Simulation summary

With HSE, we obtain for PbSrTe₂ [P3̄1m] a mixing energy relative to SrTe and PbTe in the P63/mmc structure of 1.720 meV/atom.